r²SCAN+rVV10 predicts that MoO2Cl2 adsorbed on Si₀.₅Ge₀.₅(100) carrying OH on the Si and H on the Ge of each dimer, alternately on either side of the row (1.22 nm² cell) (remark: a lower, reacted state exists; one random arrangement of the alloy) has a minimum Mo(molecule)–O(surface) distance of 2.36 Å, a minimum O(molecule)–H(surface) distance of 1.96 Å and a minimum Cl(molecule)–H(surface) distance of 2.57 Å. r²SCAN+rVV10 gives MoO2Cl2 adsorbed on a full inhibitor layer of bis(dimethylamino)dimethylsilane (bound by SiMe2(NMe2)2 + H* → SiC4H12N* + C2H7N; 1.7 per nm²) on amorphous HfO2 with 6.7 OH per nm² (1.19 nm² cell) (remark: one patch of a glass that a learned potential made) a minimum Mo(molecule)–O(surface) distance of 2.05 Å, a minimum O(molecule)–Hf(surface) distance of 2.22 Å, an elevation of the precursor's Mo above the highest non-hydrogen atom of the undisturbed layer of -3.1 Å and a q_Bader of the adsorbed molecule of -0.25 e.